Computed values

Formula; Symmetry; Theory; Result; observed
monoclinic NbP2; C2/m, #12; r²SCAN+rVV10; "density 5.36 g cm⁻³; energy relative to competing phases -26 meV/atom; atomisation energy per atom 5.41 eV atom⁻¹; total density of states (TDOS) at E_F 0.04 per eV per atom"; density 5.392 g/cm³ (X-ray)
monoclinic ZrCu2Tl2Se4; C2/m, #12; r2SCAN; "density 7.36 g cm⁻³; energy relative to competing phases 3 meV/atom; atomisation energy per atom 3.88 eV atom⁻¹"; -
half-Heusler BiPdSc; -; r2SCAN; net magnetic moment μ 0.00 μB per atom; -
orthorhombic SnCa; Cmcm, #63; r2SCAN; enthalpy of formation -0.75 eV atom⁻¹; formation enthalpy -38 kcal/mol (298 K)
Ti3Mo2; I4/mmm; r2SCAN; enthalpy of formation -0.02 eV atom⁻¹; -
Sr2PdC3; P-3m1; r2SCAN; cell volume per atom 21.2 Å³ per atom; -
orthorhombic TcZr2; Cmcm, #63; r2SCAN; cell volume per atom 19.6 Å³ per atom; -
orthorhombic ScCdCsSe3; Cmcm, #63; r2SCAN; calculated Kane energy parameter of the lowest vertical band-to-band transition 0.47 eV; -